A Ru interstitial (Ru(i)) in zirconia in #29 was studied in r2SCAN with HSE06 band edges (remark: a lower state may be missing; less sure for a partly filled d or f shell; the host's gap may be too narrow), where its trap level E_t − E_v (3+/2+) equals 1.88 eV, its trap depth E_c − E_t (3+/2+) equals 3.62 eV, its trap level E_t − E_v (2+/0) equals 3.41 eV, its trap depth E_c − E_t (2+/0) equals 2.09 eV, its trap level E_t − E_v (0/2−) equals 4.44 eV and its trap depth E_c − E_t (0/2−) equals 1.05 eV.
Interstitial Zn in 3C-SiC in F-43m was studied in r2SCAN with HSE06 band edges + a hydrogenic model with r2SCAN's band mass (remark: a lower state may be missing), where its trap level E_t − E_v (2+/+) equals 2.06 eV, its trap depth E_c − E_t (2+/+) equals 0.17 eV, its trap level E_t − E_v (+/0) equals 2.19 eV and its trap depth E_c − E_t (+/0) equals 0.04 eV.
Sb on In's site beside a vacancy of Se in free-standing monolayer InSe was studied in HSE06 (remark: such values missed their lab check), where its trap level E_t − E_v (0/−) equals 1.67 eV, its trap depth E_c − E_t (0/−) equals 0.59 eV, its ε(0/-1) vs. vacuum equals -4.76 eV, its trap level E_t − E_v (−/2−) equals 2.28 eV, its trap depth E_c − E_t (−/2−) equals -0.01 eV and its ε(-1/-2) vs. vacuum equals -4.16 eV.
Within HSE06, O interstitial in amorphous InGaZnO4 (cooling rate 270 K/ps) (at a site where it rests at charge 0 as a peroxide ion, with O bonded to Zn at 2.00 Å, In at 2.09 Å, and O bonded to In at 2.12 Å, Zn at 2.27 Å, Zn at 2.32 Å) (remark: a learned potential made the glass; not checked against measurements, and a related check on crystals missed; one site in one model; includes a lasting rearrangement of the glass) is found to have a trap level E_t − E_v (0/2−) of 1.15 eV.